DFT results

formula & space group & system & theory & remark & result & measured \\
\hline
ZrS2Br2 & P-1, #2 & 2D sheet, 4 monolayers & r2SCAN+D3(BJ)-ATM & - & hole mass (harmonic mean over directions) 2.640 m_e & - \\
Be3HgMg2Te6 & Cm, #8 & - & AK13 & - & computed band gap 1.80 eV & - \\
Ca3AsClBr2 & P4/mmm, #123 & Ge dopant on an As site, 1-in-4 replacement & DFT-HSE06 & doubtful: it includes the strain energy of another functional's geometry & substitution energy 3.00 eV & - \\
La4Au2Ag3 & P-3m1 & (11-20) surface, 10.2 Å film & DFT-r2SCAN & - & mean distance to the nearest neighbour 3.037 Å; distance between the film's outermost nuclei 8.271 Å; shortest distance between two atoms 2.887 Å & - \\
CaZn3Al & I4mm, #107 & (100) face, 6.2 Å slab & SOGGA & - & work function 3.70 eV & - \\
NiAu5In4 & P-1 & Ag substituting for In (next to 4 Au and 2 Ni), 1 in 12 & SOGGA & doubtful: it includes the strain energy of another functional's geometry & substitution energy 1.05 eV & - \\
WMoSSe3 & - & Nb substituting for W in a sheet, 1 in 6 & DFT-HSE06 & doubtful & work function 5.75 eV & - \\
VTiTaC3 & P3m1, #156 & neutral vacancy on the Ti sublattice, 24-site supercell & TM & - & density of states within about 0.4 eV of the Fermi level 0.335 states/eV per atom & - \\
MgFe2Pd9 & P4/mmm, #123 & neutral vacancy on the Pd sublattice (site 1 of 4), 48-atom cell, μ_i = μ_i(pure element) & DFT-PBEsol & - & formation energy 1.55 eV & - \\
TaMoNiAl & F-43m, #216 & (110) face, 8.7 Å slab & DFT-PBEsol & - & work function 4.49 eV & - \\
SrCuPtGe2 & I-4m2, #119 & (100) face, 12.9 Å slab & DFT-HSE06 & - & work function 3.68 eV & - \\
CdZn3S3Se & P1, #1 & - & DFT-HSE06 & - & computed band gap 2.64 eV & - \\
HgZn5Se6 & P1, #1 & neutral Hg on the Zn site (site 1 of 5), 24-site supercell & DFT-PBEsol & - & computed widest gap near the Fermi level 0.550 eV; computed gap between filled and empty levels 0.550 eV & - \\
ScNi4Cd & F-43m, #216 & Co dopant on a Ni site, 1-in-16 replacement & DFT-r2SCAN & - & lattice constant a 6.831 Å; mean distance from the doped site to its 6 nearest neighbours 2.398 Å; change in volume per atom 0.569 % & - \\
VPd5Cu4 & P4/mmm, #123 & - & DFT-HSE06 & - & computed band gap 0.00 eV & - \\
In3Ga2As2PSb2 & C2, #5 & - & GAM & - & energy of mixing from In3Ga2As3Sb2 and In3Ga2P3Sb2 in the I-4m2 structure 3.340 meV/atom & - \\
Pd25Ge9 & P-3, #147 & - & DFT-HSE06 & doubtful: it includes the strain energy of another functional's geometry & formation energy -0.62 eV per atom & - \\
CdSe & Pmmn, #59 & (100) face, 10.8 Å slab & DFT-PBEsol & - & electron affinity 4.46 eV & CdSe (hexagonal, P63mc): electron affinity = 4.95 eV \\
FrMnO6At & P312, #149 & neutral Fr self-interstitial, 27-site supercell & DFT-r2SCAN & not the ground state & net spin moment of the cell 8 μB; largest spin moment on one atom 2.485 μB & - \\
Cu5Al4 & I4/mmm, #139 & - & PET-MAD-S 1.6 (machine-learned potential) & - & shear modulus (Hill average) 40.95 GPa; Young's modulus (Hill average) 109.4 GPa; elastic constant C11 153.5 GPa; elastic constant C12 83.52 GPa; elastic constant C13 91.48 GPa; elastic constant C33 159.8 GPa & - \\
Au2Ga5 & - & (001) film, about 10 Å thick (on the ordered crystal's own axes) & DFT-HSE06 & - & density of states within about 0.2 eV of the Fermi level 0.266 states/eV per atom & - \\
TaNbC2 & R3m & S substituting for C (site 5 of 8), 4.17% S & DFT-HSE06 & - & density of states within about 0.4 eV of the Fermi level 0.277 states/eV per atom & - \\
Nb2MoSi2 & P4/mbm, #127 & - & vdW-DF & - & density of states within about 0.4 eV of the Fermi level 0.637 states/eV per atom & - \\
Pb4S2SeTe & R-3m, #166 & - & MACE-MPA-0 (machine-learned potential) & without LO-TO splitting & highest zone-center phonon 253 cm⁻¹ & - \\